compound; case; theory; remark; N_broken (back bonds, per cell)
HF/β-Ga2O3(010) (reconstructed, initially bare, HF coverage 2.9 nm⁻²); 1.37 nm² cell; r2SCAN+rVV10; a rebuilt layer, which a real surface needn't reach; 4